Simulation summary

| compound | symmetry | system | method | remark | result |
|---|---|---|---|---|---|
| SrInAl | Pnma | - | PBE | - | D_calc 4.58 g/cm3; signed distance to the hull of all other phases (positive above) 18 meV per atom; atomization energy per atom 2.80 eV atom⁻¹; electronic DOS g(E_F) 0.30 per eV per atom |
| SrCaAl₄As₄ | P3̄m1 | temperature: 300, grain: 50 | Boltzmann equation in r2SCAN+rVV10 | - | lattice thermal conductivity (κ_xx + κ_yy + κ_zz)/3 at 300 K (r2SCAN, BTE) 10.63 W/m·K; 300 K lattice thermal conductivity (LTC) in the lowest-κ direction from r2SCAN Boltzmann transport calculations 7.20 W/m·K; anisotropy factor κ_lat(max)/κ_lat(min) at T = 300 K from the BTE with the r2SCAN meta-GGA 1.71; mean ratio of phonon line width to phonon frequency at 300 K (DFT-BTE, r2SCAN) 0.7 %; proportion of κ_L due to wave-like phonon tunnelling at 300 K (Boltzmann equation, r2SCAN) 1 %; κ_L (r2SCAN+vdW, 300 K, grain size 50 nm) 5.2 W/m·K |
| Cs₂PtC₂ | P3̄m1 | - | r2SCAN | - | D_calc 5.51 g/cm3; signed distance to the hull of all other phases (positive above) -52 meV per atom; atomization energy per atom 4.63 eV atom⁻¹ |
| Zr₂Te₃Br | R3m | - | rev-vdW-DF2 | the magnetic order is undecided | largest local moment 0.33 μ_B; magnetization 0.04 T; modulus of the electron spin polarization P(E_F) 27 %; lowest energy among non-FM spin configurations, referenced to FM 0.0 meV per magnetic atom |